First-principles data

* triclinic C7H6N4S (P-1): DD-RSH-CAM calculated band gap 4.36 eV
* orthorhombic SrAuIn (Pnma), +2.25% equibiaxial strain in (001), other strain components zero: DFT-PBEsol calculated band gap 0.00 eV
* orthorhombic NbPd6Cu (Amm2): hybrid DFT (HSE06) density of states within about 0.4 eV of the Fermi level 0.470 states/eV per atom
* tetragonal BaLa2MgS5 (I4/mcm): DFT (r2SCAN) volume 24.9 Å³/atom
* orthorhombic Mg3SSeTe (Imm2): MACE-MPA-0 (machine-learned potential) (remark: without LO-TO splitting) highest zone-center phonon frequency 313 cm-1
* CaLaNi4As4 (P4/mmm): HSE12 bulk modulus 113 GPa
* Hf2Fe7 (C2/m), +3.38% shear strain between [100] and [010]: N12 net magnetic moment 1.49 μB/atom
* hexagonal Pt3Ge (P63/mmc): hybrid DFT (HSE06) density of states within about 0.2 eV of the Fermi level 0.378 states/eV per atom